{"compound": "Si", "system": "Al_{Si}–V_{Si} complex, N↑ − N↓ equivalent to 1 μB at q = 0 and 2 μB at q = -1", "method": "r²SCAN", "remark": "the spin is unsure; this method missed its lab check", "transition level above valence band (0/-1) [eV]": 0.30, "transition level below conduction band (0/-1) [eV]": 0.47}
{"compound": "Ru(C2H5)Cp(CO)2 adsorbed on Ru(10-15) precovered with 8.9 NH per nm²", "system": "surface cell area 1.69 nm²", "method": "r2SCAN+rVV10//rev-vdW-DF2", "remark": "the same calculation in rev-vdW-DF2 missed its lab check on clean surfaces", "adsorption energy (negative if bound) [eV]": -2.05}